First-principles data

Task: estimate the DFT (PBEsol) result for the Mg-Pd-Zn compound Mg4PdZn2 (R-3m).
Answer: V/N 18.2 Å^3/atom

Task: estimate the DFT-LDA result for C7H6ClN3O4S2 (P1) (+1.5% biaxial strain in the (001) plane, other dimensions held) (remark: doubtful).
Answer: electron effective mass 5.97 mₑ

Task: estimate the MACE-MPA-0 (machine-learned potential) result for hafnium niobium cobalt silicide (HfNbCoSi2) (I-4m2) (remark: without LO-TO splitting).
Answer: highest phonon wavenumber at q = 0 (without LO–TO splitting) 547 cm⁻¹

Q: What does PET-MAD-S 1.6 (machine-learned potential) give for radium strontium rhodium oxide (RaSr2RhO5) (Immm)?
A: The bulk elastic modulus is 92 GPa.

Task: estimate the vdW-DF2 result for lanthanum bismuth selenide (La3BiSe2) (P-3m1).
Answer: ΔEf -1.68 eV atom⁻¹

Task: estimate the DFT-LDA result for manganese iron magnesium nitride (MnFe2MgN) (P4/mmm) ((001) biaxial strain, ε∥ = +2%, ε⊥ = 0).
Answer: density of states within about 0.2 eV of the Fermi energy 0.921 states/eV per atom, spin polarization ratio near the Fermi energy -12.73 %, largest atomic spin magnetic moment 1.261 μB, magnetocrystalline anisotropy per atom (positive favours an easy axis over an easy plane) -0.037 meV atom⁻¹, magnetocrystalline anisotropy constant K (K > 0 for an easy axis) -0.563 MJ/m³ and orbital magnetic moment μL of the most magnetic species 0.025 μB

Task: estimate the PBEsol+DMFT result for ZrMoSi2C4 (P3m1) (P3m1 chemical order, 40% hetero-pairs).
Answer: highest long-lived on-site d-electron moment in the paramagnetic (PM) phase 0.302 μB, largest equal-time local magnetic moment of any d shell 1.779 μB and QP mass enhancement 1.222

Task: estimate the SCAN+rVV10 result for the Hf-Zr-Co-Bi compound Hf4Zr2CoBi2 (Amm2).
Answer: density of states within about 0.2 eV of the Fermi energy 0.645 states/eV per atom

Q: What does DFT-LDA give for C6H14Se5 (C2) (at 3 gigapascals)?
A: The calculated band-gap energy is 2.76 eV.

Task: estimate the mBEEF result for lanthanum copper zinc silicide (LaCuZn2Si) (Imm2).
Answer: density of states within about 0.2 eV of the Fermi energy 0.360 states/eV per atom

Q: What does r2SCAN meta-GGA give for an isolated sheet of GeSeTe?
A: The electron work function is 5.32 eV.

Task: estimate the r2SCAN meta-GGA result for platinum palladium germanide (PtPd2Ge4) (R-3m).
Answer: density of states within about 0.2 eV of the Fermi energy 0.341 states/eV per atom

Q: What does DFT (PBEsol) give for the Fe-Ni-Zn compound FeNi9Zn2 (P4/mmm) ((001) plane strained biaxially by -1%)?
A: The net spin moment is 0.50 μB per atom.

Q: What does DFT (PBEsol) give for bcc Ta ((111) plane strained biaxially by -0.5%)?
A: The density of states within about 0.2 eV of the Fermi energy is 1.325 states/eV per atom, the average Fermi velocity is 6.095 10⁵ m/s, the elastic strain energy is 0.897 meV atom⁻¹ and the half-trace of the in-plane stress tensor (compression negative) is -1.642 GPa.

Q: What does HSE06 hybrid DFT give for the Mg-Ta-Ru-Au compound MgTaRuAu (F-43m)?
A: The ΔEf is -0.16 eV atom⁻¹.

Q: What does DFT (PBEsol) give for Sc2SSe2 (I4_1md) (at 2 gigapascals)?
A: The median energy of optical excitations is 4.463 eV.

Q: What does HSE06+D3(BJ) give for TaI3Br (C2/m)?
A: The calculated Eg^dir is 0.925 eV, the directional harmonic mean hole mass ⟨1/mh*⟩⁻¹ is 0.606 mₑ, the polycrystalline shear modulus in the Voigt-Reuss-Hill approximation is 12.79 GPa, the aggregate Young's modulus Y (VRH) is 31.96 GPa and the Poisson's ratio (Hill) is 0.249.

Q: What does HSE06 hybrid DFT give for the Fe-Pt-Ni compound FePt3Ni2 (P1) (Cm-ordered)?
A: The density of states within about 0.4 eV of the Fermi energy is 0.337 states/eV per atom, the spin polarization ratio near the Fermi energy is -27.08 % and the largest atomic spin magnetic moment is 3.534 μB.

Task: estimate the vdW-DF3-opt2 result for niobium titanium tantalum carbide (Nb2TiTaC4) (P3m1).
Answer: V/N 12.6 Å^3/atom

Q: What does MACE-MPA-0 (machine-learned potential) give for Co2PtAl4 (Imm2)?
A: The ΔEf is -0.40 eV atom⁻¹.

Q: What does HLE17 give for CrSCl (P3m1)?
A: The largest atomic spin magnetic moment is 3.376 μB.

Task: estimate the r2SCAN+D3(BJ) result for VW3S2Se6 (P-6m2).
Answer: net spin moment 0.08 μB per atom

Q: What does PET-MAD-S 1.6 (machine-learned potential) give for the Nb-Mo-Ir compound Nb2MoIr (P4/mmm)?
A: The bulk elastic modulus is 188 GPa.

Task: estimate the DFT (PBEsol) result for magnesium mercury sulfide (Mg3Hg5S8) (R3m) (at 2 gigapascals).
Answer: electron effective mass 0.06 mₑ